First-principles data

| Formula | Case | Theory | Remark | Maxwellian electron-impact ionization rate coefficient at Te = 2 eV [m³/s] | Maxwellian electron-impact ionization rate coefficient at Te = 3 eV [m³/s] | Maxwellian electron-impact ionization rate coefficient at Te = 5 eV [m³/s] | Maxwellian electron-impact ionization rate coefficient at Te = 10 eV [m³/s] |
|---|---|---|---|---|---|---|---|
| gaseous SiF2(OH)2 | name: difluorodihydroxysilane | binary-encounter-Bethe (BEB) theory on Hartree-Fock orbitals with an ωB97M-V threshold | not checked against measurements | 2e-17 | 3.1e-16 | 3.6e-15 | 2.9e-14 |
| gaseous GeF4(SMe2) | name: (dimethyl sulfide)tetrafluorogermanium | binary-encounter-Bethe (BEB) theory on Hartree-Fock orbitals with an ωB97M-V threshold | not checked against measurements | 1.1e-16 | 1.2e-15 | 1e-14 | 6.9e-14 |